Simulation summary

Task: estimate the hybrid DFT (HSE06) result for HfSn3Zr4N2 (Fmmm).
Answer: E_form -0.39 eV/atom